First-principles data

Within optB88-vdW//rev-vdW-DF2, the reaction 40/13 Al3Ta(s) + TaCp(CO)4(g) → 4/3 Al2O3(s) + 1.641 Al4C3(s) + 53/13 TaC(s) + 5/2 H2(g) (remark: this method missed its lab check, putting depositions too far uphill) is found to have a ΔE_elec of reaction of -20.74 eV, a reaction Gibbs energy at 200 °C with all gaseous species at partial pressures of 1 bar of -21.12 eV, a reaction Gibbs energy at 300 °C with all gaseous species at partial pressures of 1 bar of -21.04 eV and a reaction Gibbs energy at 400 °C with all gaseous species at partial pressures of 1 bar of -20.98 eV.

the reaction RuH2(PF3)4(g) + 1/2 [Al(N(CH3)2)3]2(g) → RuAl(s) + 3/2 HN(CH3)2(g) + 4 PF3(g) + 3/2 CH3NCH2(g) + H2(g) was studied in rev-vdW-DF2 (remark: this method missed its lab check, putting depositions too far uphill), where its ΔE_elec of reaction equals 4.34 eV, its reaction Gibbs energy at 200 °C with all gaseous species at partial pressures of 1 bar equals -1.04 eV, its reaction Gibbs energy at 300 °C with all gaseous species at partial pressures of 1 bar equals -2.06 eV and its reaction Gibbs energy at 400 °C with all gaseous species at partial pressures of 1 bar equals -3.06 eV.